crystal & symmetry & case & functional & remark & result \\
\hline
fluorinated m-HfO₂(-111) slab with F coverage of 18.3 nm⁻² & - & one impact of a neutral 50 eV Ne atom, perpendicular impact on a slab at 0 K, lateral offsets of 1.14 Å from F lying 1.0 Å above the uppermost host atom and 1.30 Å from Hf lying 0.5 Å below it, depth positive below that atom & r²SCAN molecular dynamics & one trajectory, not a mean & projectile kinetic energy at 20.3 fs 29.42 eV; projectile kinetic energy at 24.2 fs 27.00 eV; projectile kinetic energy at 27.7 fs 15.08 eV; projectile kinetic energy at 57.9 fs 0.60 eV; projectile kinetic energy at 155.1 fs 2.69 eV; projectile kinetic energy at 286.7 fs 0.34 eV \\
zirconium(III) nitride & Fm-3m & substitutional Ru on the Zr site at the coherent (111) twin boundary with the mirror plane on the cation layer & DFT-r2SCAN & - & Bader charge on Ru at the site closest to the fault plane -0.03 e; nearest-neighbour distance of Ru at the site closest to the fault plane 2.126 angstrom; Bader charge of Ru far from the fault 0.06 e; dNN(Ru) far from the fault 2.066 angstrom; V_rel (far from the fault) 2.4 Å3 \\